Computed values

[r²SCAN] a-GaZnO (Ga:Zn = 2:1), O atom (bonded to 2 Ga and 1 Zn; to 3 Ga and 1 Zn without the defect; 2.04 Å from the defect) at an O vacancy (charge +2; the missing O was bonded to 2 Ga and 1 Zn; nearest metals Zn at 1.7 Å, Ga at 2.2 Å, Ga at 2.6 Å, Ga at 3.1 Å and Zn at 3.1 Å) (remark: not checked against measurements; a learned potential made the glass; includes a lasting rearrangement of the glass; without the cell's charged background, about 0.2 eV higher per unit of positive charge; with the core hole its sign may differ): O 1s XPS binding energy shift (initial-state approximation) referenced to the mean of all O sites in the defect-free film = 0.30 eV, O 1s binding energy shift in the initial-state approximation, relative to the same atom without the defect = 0.38 eV
[r²SCAN] a-InGaO (In:Ga = 2:1), O atom (bonded to 1 In and 2 Ga; 2.76 Å from the defect) at an O vacancy (charge +2; the missing O was bonded to 2 In and 1 Ga; nearest metals Ga at 2.0 Å, In at 2.3 Å, In at 2.5 Å, Ga at 2.7 Å and In at 3.0 Å) (remark: not checked against measurements; a learned potential made the glass; without the cell's charged background, about 0.2 eV higher per unit of positive charge; with the core hole its sign may differ): O 1s XPS binding energy shift (initial-state approximation) referenced to the mean of all O sites in the defect-free film = -0.39 eV, O 1s binding energy shift in the initial-state approximation, relative to the same atom without the defect = 0.07 eV
[r²SCAN] amorphous In-Zn oxide (In:Zn = 1:2), O atom (bonded to 2 In and 2 Zn; 3.09 Å from the defect) at an O vacancy (charge +2; the missing O was bonded to 1 In and 3 Zn; nearest metals Zn at 1.8 Å, In at 2.5 Å, Zn at 2.5 Å, Zn at 2.6 Å and In at 3.3 Å) (remark: not checked against measurements; a learned potential made the glass; includes a lasting rearrangement of the glass; without the cell's charged background, about 0.2 eV higher per unit of positive charge; with the core hole its sign may differ): O 1s XPS binding energy shift (initial-state approximation) referenced to the mean of all O sites in the defect-free film = 0.16 eV, O 1s binding energy shift in the initial-state approximation, relative to the same atom without the defect = -0.24 eV
[r²SCAN] amorphous Ga-Zn oxide (Ga:Zn = 1:5), O atom (bonded to 1 Ga and 3 Zn; 2.74 Å from the defect) at an O vacancy holding one H (charge +1; as H on metal; the missing O was bonded to 4 Zn; nearest metals Zn at 1.9 Å, Zn at 2.0 Å, Zn at 2.0 Å, Zn at 2.4 Å and Zn at 3.1 Å) (remark: not checked against measurements; a learned potential made the glass; without the cell's charged background, about 0.2 eV higher per unit of positive charge; with the core hole its sign may differ): O 1s XPS binding energy shift (initial-state approximation) referenced to the mean of all O sites in the defect-free film = 0.27 eV, O 1s binding energy shift in the initial-state approximation, relative to the same atom without the defect = 0.32 eV